DFT results

* bare GaAs(110) surface, surface Ga atom (bonded to 3 As, and to N of the adsorbate; 0.1 Å above the adsorbate-free surface's top heavy atom) beside the adsorbed product of the step SiH3(NiPr2) → SiH3* + NiPr2*, coverage 0.74 per nm²: r2SCAN ΔSCF on r2SCAN+rVV10 geometries (remark: its lab check passed, but had no case like this; the product may have lower forms) Ga 2p3/2 core-level shift with respect to the substrate line -0.21 eV, Ga 2p3/2 initial-state shift vs. the substrate line -0.55 eV, final-state term of ΔEB(Ga 2p3/2) relative to the substrate peak 0.34 eV
* bare Co(0001) surface, Ga atom (bonded to 3 C, and to 3 Co of the surface) of intact adsorbed GaEt3, coverage 1.19 per nm²: RPBE ΔSCF on r2SCAN+rVV10 geometries (remark: not checked against measurements; at best metastable, as a reacted form is lower) ΔBE Ga 2p3/2 + φ (ref. Ga bonded to 3 C in gaseous GaEt3, φ of the adsorbate-free surface) -2.18 eV
* am-InGaZnO₄ with a surface OH concentration of 6.9 per nm², Ga atom (bonded to 3 N, and to O of the surface) of intact adsorbed Ga(NMe2)3, coverage 0.86 per nm²: r2SCAN ΔSCF on r2SCAN+rVV10 geometries (remark: its lab check passed, but had no case like this; one small patch, and a learned potential made the glass; the surface is metastable, as it has a lower form; a bond of the surface opens) Ga 2p3/2 core-level shift with respect to the substrate line 0.26 eV, Ga 2p3/2 initial-state shift vs. the substrate line 0.26 eV, final-state term of ΔEB(Ga 2p3/2) relative to the substrate peak 0.00 eV
* adsorbate-free β-Ga₂O₃(010), surface Ga atom (bonded to 3 O, and to Cl of the adsorbate; level with the adsorbate-free surface's top heavy atom) beside reacted BCl3 (split into BCl2 (on Ga and O) and Cl (on Ga)), coverage 0.73 per nm²: r2SCAN ΔSCF on r2SCAN+rVV10 geometries (remark: its lab check passed, but had no case like this; the surface is metastable, as it has a lower form; other products may be lower) Ga 2p3/2 core-level shift with respect to the substrate line 1.07 eV, Ga 2p3/2 initial-state shift vs. the substrate line 1.12 eV, final-state term of ΔEB(Ga 2p3/2) relative to the substrate peak -0.05 eV